With transition-state theory on rev-vdW-DF2//r²SCAN+rVV10 (no better than guessing on published processes), we obtain for the initial uptake of tricarbonyl(trimethylenemethane)ruthenium after the inhibitor aniline (100 Pa; a layer with a one-molecule gap in each cell wherever it stays) on bare Co(0001) vs. a-SiO2 (4.1 OH/nm²) (p_precursor = 10 Pa) (remark: this method missed its lab check on sticking probabilities; first steps on ideal surfaces, not a film's selectivity; one patch of a glass that a learned potential made; the limits are for a further step that takes 1 s or no time; the reference surface relaxed to a lower form; the slab has a lower form; this approach missed its lab check on selectivity; uptake on Co(0001) is rough) a lower limit of log10 of the uptake rate on Co(0001) over that on SiO2 (250 °C) of 7.9, a lower limit of log10 of the uptake rate on Co(0001) over that on SiO2 (350 °C) of 7.5, a upper limit of log10 of the uptake rate on Co(0001) over that on SiO2 (250 °C) of 10.3 and a upper limit of log10 of the uptake rate on Co(0001) over that on SiO2 (350 °C) of 11.6.
Calculations on an ordered monolayer of the thiol C12H26S (R-SH → RS* + H*, R = dodecyl, H* on a surface anion) on adsorbate-free Cu2O(111) (3.23 molecules/nm², 1 per cell) with r²SCAN+rVV10 on rev-vdW-DF2 geometries (remark: not checked against measurements; a non-stoichiometric surface may be more stable; includes a rearrangement of the surface) yield a reaction energy per molecule (from the uncoated surface and the gas, negative if favourable) of -2.76 eV.